DFT results

[PBE0-D3(BJ)/SMD//B3LYP-D4 with 12 explicit outer waters] aqueous equilibrium [Au(H2O)2]⁺ + S2O3²⁻ ⇌ [Au(S2O3)(H2O)]⁻ + H2O, ligand, in any protonation state: thiosulfate (remark: the same calculation in ωB97M-V/SMD missed its lab check; the method's mean absolute error on like measurements is 2.2 log units): log10 of the binding constant at 25 °C = 19.8
[ωB97M-V/C-PCM//B3LYP-D4 with no outer waters] [In(NH₃)₃(H₂O)₃]³⁺ + NH₃ ⇌ [In(NH₃)₄(H₂O)₂]³⁺ + H₂O in water (remark: the same calculation in ωB97M-V/SMD missed its lab check): log10 of the binding constant at 25 °C = 7.5
[LC-ωPBE-D3(BJ)/SMD//B3LYP-D4 with no outer waters] the aqueous equilibrium [Al(C5H7O2)(H2O)4]²⁺ + C5H7O2⁻ ⇌ [Al(C5H7O2)2(H2O)2]⁺ + 2 H2O, ligand, in any protonation state: acetylacetonate (remark: the same calculation in ωB97M-V/SMD missed its lab check; the method's mean absolute error on like measurements is 8.8 log units): log10 of the binding constant at 25 °C = 21.4
[PBE0-D3(BJ)/SMD//B3LYP-D4 with 12 explicit outer waters] displacement of H₂O from neutral [VCl₅(H₂O)] by Cl⁻ in water to give the [VCl₆]⁻ anion (remark: the same calculation in ωB97M-V/SMD missed its lab check; the method's mean absolute error on like measurements is 2.2 log units; a species often fell apart among outer waters): log10 of the binding constant at 25 °C = -3.5
[ωB97M-V/SMD//B3LYP-D4 with no outer waters] the aqueous equilibrium [Ru(H2O)6]²⁺ + C5H7O2⁻ ⇌ [Ru(C5H7O2)(H2O)4]⁺ + 2 H2O, ligand, in any protonation state: acetylacetonate (remark: this method missed its lab check; the method's mean absolute error on like measurements is 8.1 log units; a structure keeps a stray imaginary mode): log10 of the binding constant at 25 °C = 18.4, standard Gibbs energy of reaction at 25 °C = -105.0 kJ/mol
[DLPNO-CCSD(T)/CBS//B3LYP-D4 plus ωB97M-V/SMD solvation with no outer waters] aqueous-phase ligand exchange [Sc(HO₂)(H₂O)₅]²⁺ + HO₂⁻ → [Sc(HO₂)₂(H₂O)₄]⁺ + H₂O, ligand, in any protonation state: peroxide (remark: the same calculation in ωB97M-V/SMD missed its lab check; the method's mean absolute error on like measurements is 9.5 log units): log10 of the binding constant at 25 °C = 15.8
[r²SCAN-D4/SMD//B3LYP-D4 with no outer waters] [Cr(NH₃)(H₂O)₅]³⁺ + NH₃ ⇌ [Cr(NH₃)₂(H₂O)₄]³⁺ + H₂O in water (remark: the same calculation in ωB97M-V/SMD missed its lab check; the method's mean absolute error on like measurements is 8.8 log units): log10 of the binding constant at 25 °C = 7.3
[r²SCAN-D4/SMD//B3LYP-D4 with 12 explicit outer waters] the aqueous equilibrium [Hg(H2O)6]²⁺ + C2H2N3⁻ ⇌ [Hg(C2H3N3)(OH)(H2O)2]⁺ + 3 H2O, ligand, in any protonation state: 1,2,4-triazole (remark: the same calculation in ωB97M-V/SMD missed its lab check; the method's mean absolute error on like measurements is 1.9 log units): log10 of the binding constant at 25 °C = 12.4